Formula; Symmetry; Case; Functional; Remark; Result
Ni3PdPt4Pb4; I4mm; under biaxial strain of -3% in the (100) plane; PET-OMat-S (machine-learned potential); -; cell volume per atom 18.0 Å³/atom
Ba2Zn3; R-3m; -; MACE-MPA-0 (machine-learned potential); -; formation energy -0.13 eV atom⁻¹
TiNi4Zn2Ge; P4/mmm; -; DFT-PBEsol; -; DOS near E_F (about ±0.2 eV) 0.631 states/eV per atom
NaRuO3; R-3c; -; DFT-PBEsol; "not the ground state; doubtful"; magnetic moment per atom 0.15 Bohr magnetons per atom
UPtGa; P-62m; -; DFT-PBEsol; -; K_0 149 GPa
Mg2GdPt9; R-3m; -; MS-B86bl; -; cell volume per atom 17.3 Å³/atom
Y3BiO7; Cmcm; -; SevenNet-0 (machine-learned potential); -; lowest ω_opt(Γ) (< 0 if imaginary) 60.39 cm^-1
Ta5Mo3; P4/mmm; -; PET-OMat-S (machine-learned potential); -; cell volume per atom 17.2 Å³/atom